DFT results

Compound & Symmetry & Case & Functional & Calculated band gap [eV] \\
\hline
Zr2Ni2In & Cmmm & (110) surface, 11.3 Å film & HSE06 & 0.00 \\
ordered Ta₀.₂₅Nb₁.₇₅N₃ & Pm, no. 6 & - & HSE06 & 0.00 \\
LaYRuCu (110) & F4̄3m, no. 216 & 9.8 Å slab & HSEsol+SOC & 0.00 \\
Ba2MgB2S6 & C2/m & (100) surface, 14.9 Å film & HSE06 & 2.58 \\